r²SCAN+U predicts that Ba2Fe2SiO7 in #35 has a D_calc of 4.61 g/cm3 and an energy relative to competing phases of 26 meV per atom.

r²SCAN+rVV10 predicts that Sr2PrY2As4Br in R-3m has a D_calc of 5.18 g/cm3.

DFT (r2SCAN) gives Sr6NdAl7O18 in #148 a D_calc of 4.46 g/cm3.

DFT (r2SCAN) predicts that Sc7Ti4N12 in #12 has a D_calc of 4.42 g/cm3, an energy relative to competing phases of 35 meV per atom, a cohesive energy of the solid of 6.52 eV atom⁻¹ and a density of states at the Fermi level of 0.12 per eV per atom.

DFT (r2SCAN) gives RbLi2I2Br in #44 a D_calc of 3.33 g/cm3, an energy relative to competing phases of 23 meV per atom and a cohesive energy of the solid of 2.89 eV atom⁻¹.

DFT (r2SCAN) predicts that wadsleyite (Mg2SiO4) has a D_calc of 3.47 g/cm3, an energy relative to competing phases of 38 meV per atom and a cohesive energy of the solid of 5.82 eV atom⁻¹. Experiment gives it a density of 3.47 g/cm³ (wadsleyite, up to 3 wt% possible).

DFT (r2SCAN) predicts that Cu2Mg2Hg3CdGa2Te10 in #5 has a D_calc of 6.03 g/cm3, an energy relative to competing phases of 28 meV per atom and a cohesive energy of the solid of 2.54 eV atom⁻¹.

DFT (r2SCAN) predicts that KNb3C2S2 in #194 has a D_calc of 5.42 g/cm3, an energy relative to competing phases of 127 meV per atom, a cohesive energy of the solid of 6.08 eV atom⁻¹ and a density of states at the Fermi level of 0.31 per eV per atom.

DFT (r2SCAN) predicts that CdZnGeSe4 in #82 has a D_calc of 5.06 g/cm3, an energy relative to competing phases of 8 meV per atom and a cohesive energy of the solid of 2.95 eV atom⁻¹.

DFT (r2SCAN) gives La4Nd2O9 in #12 a D_calc of 6.62 g/cm3 and an energy relative to competing phases of 12 meV per atom.

DFT (r2SCAN) predicts that LaN2 in #15 has a D_calc of 6.32 g/cm3, an energy relative to competing phases of -22 meV per atom, a cohesive energy of the solid of 5.55 eV atom⁻¹ and a density of states at the Fermi level of 0.50 per eV per atom.

DFT (PBEsol) gives CrRu3B8 in Pmm2 a D_calc of 7.12 g/cm3, an energy relative to competing phases of 22 meV per atom and a density of states at the Fermi level of 0.26 per eV per atom.

rev-vdW-DF2 predicts that Bi2Sb2C3H6Te5Cl2 in #1 has a D_calc of 5.21 g/cm3 and an energy relative to competing phases of 27 meV per atom.

r²SCAN+rVV10 gives Sc3SbTe2 in #71 a D_calc of 5.62 g/cm3, an energy relative to competing phases of 42 meV per atom, a cohesive energy of the solid of 4.68 eV atom⁻¹ and a density of states at the Fermi level of 0.62 per eV per atom.

DFT (r2SCAN) gives CsAl(CN2)2 in #122 a D_calc of 2.28 g/cm3, an energy relative to competing phases of -19 meV per atom and a cohesive energy of the solid of 5.45 eV atom⁻¹.

DFT (r2SCAN) predicts that ReCoB in #62 has a D_calc of 14.48 g/cm3, a cohesive energy of the solid of 6.37 eV atom⁻¹ and a density of states at the Fermi level of 0.62 per eV per atom.